HSE06, on the structure from r²SCAN+rVV10, of the electrons alone, at long wavelengths gives Zn(ClO4)2 [P21/c] an index of refraction calculated with HSE06 of 1.570 and a HSE06-calculated refractive-index anisotropy Δn of 0.020. HSE06, on the structure from r²SCAN+rVV10, of the electrons alone, at long wavelengths predicts that high carnegieite (NaAlSiO4) has an index of refraction calculated with HSE06 of 1.478 and a HSE06-calculated refractive-index anisotropy Δn of 0.000. As measured, NaAlSiO4 (carnegieite) has a refractive index of 1.52 (at 589 nm, single listed value) and a size of the birefringence of 0.005 (at 589 nm). HSE06, on the structure from r²SCAN+rVV10, of the electrons alone, at long wavelengths gives NaGeBO4 [R3c] an index of refraction calculated with HSE06 of 1.520 and a HSE06-calculated refractive-index anisotropy Δn of 0.008. HSE06, on the structure from r²SCAN, of the electrons alone gives cubic Cs3AlF6 [Fm-3m] an index of refraction calculated with HSE06 of 1.471 and a HSE06-calculated refractive-index anisotropy Δn of 0.000. HSE06, on the structure from r²SCANh, of the electrons alone, at long wavelengths predicts that K2HfAs2O6 [R-3m] has an index of refraction calculated with HSE06 of 1.807 and a HSE06-calculated refractive-index anisotropy Δn of 0.249. HSE06, on the structure from r²SCAN+rVV10, of the electrons alone predicts that NaAuS [Cmcm] has an index of refraction calculated with HSE06 of 2.214 and a HSE06-calculated refractive-index anisotropy Δn of 0.522. HSE06, on the structure from r²SCAN+rVV10, of the electrons alone, at long wavelengths predicts that Ba2PtTe [Fm-3m] has an index of refraction calculated with HSE06 of 3.310 and a HSE06-calculated refractive-index anisotropy Δn of 0.000. HSE06, on the structure from r²SCAN, of the electrons alone gives wurtzite LiF an index of refraction calculated with HSE06 of 1.339 and a HSE06-calculated refractive-index anisotropy Δn of 0.004. In the lab, LiF (Fm-3m) shows a refractive index of 1.36 (at 3500 nm).